Computed values

PBEsol predicts that CsCl-type AgY has a Poisson's ratio (Hill average) of 0.313, a longitudinal speed of sound in a polycrystal of 4.090 km/s, a transverse speed of sound in a polycrystal of 2.134 km/s and an elastic Debye temperature of 250.1 K.
PBEsol gives orthorhombic GaCuCaSr [Amm2] a Poisson's ratio (Hill average) of 0.354, a longitudinal speed of sound in a polycrystal of 3.353 km/s, a transverse speed of sound in a polycrystal of 1.592 km/s and an elastic Debye temperature of 178.4 K.
PBEsol predicts that cubic CaLi2Si [F-43m] has a Poisson's ratio (Hill average) of 0.297, a longitudinal speed of sound in a polycrystal of 5.840 km/s, a transverse speed of sound in a polycrystal of 3.140 km/s and an elastic Debye temperature of 389.1 K.
PBEsol gives cubic GaNaFr2F6 [Fm-3m] a Poisson's ratio (Hill average) of 0.322, a longitudinal speed of sound in a polycrystal of 3.110 km/s, a transverse speed of sound in a polycrystal of 1.595 km/s and an elastic Debye temperature of 207.1 K.
r2SCAN predicts that Ta2WRu [Fm-3m] has a Poisson's ratio (Hill average) of 0.294, a longitudinal speed of sound in a polycrystal of 5.154 km/s, a transverse speed of sound in a polycrystal of 2.786 km/s and an elastic Debye temperature of 365.3 K.
PBEsol gives Mg3PCl3 [Pm-3m] a Poisson's ratio (Hill average) of 0.228, a longitudinal speed of sound in a polycrystal of 6.516 km/s, a transverse speed of sound in a polycrystal of 3.869 km/s and an elastic Debye temperature of 470.0 K.
PBEsol gives WTaRuNi [Pmmm] a Poisson's ratio (Hill average) of 0.332, a longitudinal speed of sound in a polycrystal of 5.206 km/s, a transverse speed of sound in a polycrystal of 2.613 km/s and an elastic Debye temperature of 360.7 K.
LDA predicts that cubic GaIn2NaF6 [Fm-3m] has a Poisson's ratio (Hill average) of 0.370, a longitudinal speed of sound in a polycrystal of 4.001 km/s, a transverse speed of sound in a polycrystal of 1.819 km/s and an elastic Debye temperature of 254.3 K.
PBEsol gives A15 GaMo3 [Pm-3n] a Poisson's ratio (Hill average) of 0.282, a longitudinal speed of sound in a polycrystal of 6.481 km/s, a transverse speed of sound in a polycrystal of 3.573 km/s and an elastic Debye temperature of 482.5 K.
r2SCAN predicts that cubic Ti3Ge [Pm-3n] has a Poisson's ratio (Hill average) of 0.304, a longitudinal speed of sound in a polycrystal of 6.142 km/s, a transverse speed of sound in a polycrystal of 3.257 km/s and an elastic Debye temperature of 430.3 K.
PBEsol predicts that cubic Y3MgO [Pm-3m] has a Poisson's ratio (Hill average) of 0.221, a longitudinal speed of sound in a polycrystal of 5.479 km/s, a transverse speed of sound in a polycrystal of 3.280 km/s and an elastic Debye temperature of 386.8 K.
PBEsol predicts that orthorhombic MoZrSi2 [Pmm2] has a Poisson's ratio (Hill average) of 0.324, a longitudinal speed of sound in a polycrystal of 6.236 km/s, a transverse speed of sound in a polycrystal of 3.183 km/s and an elastic Debye temperature of 420.9 K.